{"formula": "W5Mo7", "sg": "P2/m", "case": "neutral W vacancy (site 3 of 4), 24-atom cell, W-rich", "xc": "vdW-DF-cx", "remark": "doubtful: it includes the strain energy of another functional's geometry", "defect formation energy [eV]": 3.41}
{"formula": "Mg2GaAl2", "sg": "P2/m, monoclinic", "xc": "r2SCAN+D3(BJ)", "near-Fermi-level density of states (DOS, window half-width ≈ 0.2 eV) [states/eV per atom]": 0.362}
{"formula": "Ba2GaBi5", "sg": "I4mm, tetragonal", "case": "Al replacing Ga (Al_Ga), substituted fraction x = 1/4", "xc": "SG4", "remark": "doubtful", "near-Fermi-level density of states (DOS, window half-width ≈ 0.4 eV) [states/eV per atom]": 0.504}
{"formula": "Pt3AuZn4", "sg": "P4/mmm, tetragonal", "case": "(110) slab, 4.0 Å thick layer", "xc": "HISS", "near-Fermi-level density of states (DOS, window half-width ≈ 0.2 eV) [states/eV per atom]": 0.289}
{"formula": "orthorhombic CaZrO3", "case": "(001) slab, 5.6 Å thick layer", "xc": "DFT (PBEsol)", "computed VBM–CBM gap [eV]": 3.38}
{"formula": "ordered Zr0.875Ti0.125N", "sg": "P4/mmm, tetragonal", "case": "Hf replacing Zr (Hf_Zr) (site 2 of 3), substituted fraction x = 1/14", "xc": "r2SCAN meta-GGA", "a [Å]": 6.429, "c-axis lattice parameter [Å]": 4.551, "average distance from the dopant site to its 6 nearest neighbors [Å]": 2.240, "change in average atomic volume [%]": -0.236}
{"formula": "SrTa4O11", "sg": "P6322", "case": "Au substituting for Ta (site 1 of 2), 1 in 8", "xc": "DFT-LDA", "remark": "doubtful: it includes the strain energy of another functional's geometry", "substitution energy [eV]": 11.60}
{"formula": "langasite-type Ba3Fe3Si2TaO14", "xc": "HSE06 hybrid DFT", "remark": "not the ground state", "computed maximum gap around the Fermi energy [eV]": 3.832, "computed energy separation between the highest filled and lowest empty states [eV]": 3.832, "highest spin magnetic moment among all atomic sites [μB]": 4.001}